Computed values

Calculations on TiRh2Cu (P4/mmm) with r²SCAN+SOC yield a volume per atom of 13.4 Å3/atom.
With BEEF-vdW, we obtain for PtAl6 (C2/m) a near-Fermi-level density of states (DOS, window half-width ≈ 0.2 eV) of 0.344 states/eV per atom.
Calculations on Hf2PdIn (P4/mmm) with PET-OMat-S (machine-learned potential) (remark: without LO-TO splitting) yield a highest phonon wavenumber at q = 0 (without LO–TO splitting) of 148 cm^-1.
Calculations on TiSSe (Pmn21) with rVV10 (remark: without LO-TO splitting) yield a highest phonon wavenumber at q = 0 (without LO–TO splitting) of 344 cm^-1.